[DFT (PBEsol)] Cu, +2% uniaxial strain along [110]: λ = 0.122, electronic mean free path at T = 300 K = 40.22 nm; vs experimental value: unstrained Cu (Fm-3m): electron–phonon coupling constant = 0.08 (femtosecond pump-probe reflectivity)